{"formula": "beta-CdP₂", "sg": "No. 96", "case": "neutral vacancy on the Cd sublattice, Cd-rich growth conditions", "xc": "r2SCAN", "E_f [eV]": 3.01}